First-principles data

r2SCAN predicts that CaO₆TeTi(0001) (space group P312, no. 149) has a surface formation energy of 0.9 J m⁻².

r2SCAN predicts that Al₃Co₅(010) (space group Cmmm, no. 65) has a surface formation energy of 2.3 J m⁻².

r2SCAN gives tetragonal palladium(II) sulfide(111) a surface formation energy of 1.0 J m⁻².

r2SCAN predicts that Mg₄SSe₂Te(113) (space group P-4m2, no. 115) has a surface formation energy of 0.6 J m⁻².

r2SCAN+rVV10 predicts that MgO₂Zn(210) (space group Pna2₁, no. 33) has a surface formation energy of 1.5 J m⁻².

r2SCAN predicts that CuPSe(011) (space group Pnma, no. 62) has a surface formation energy of 0.3 J m⁻².

r2SCAN+rVV10 gives the (111) facet of strontium tellurate (SrTeO₄) (space group P2₁/c, no. 14) a surface formation energy of 0.8 J m⁻².

PBEsol gives the (110) surface of ZrAl2Ge (space group I4/mmm) a surface formation energy of 1.4 J m⁻².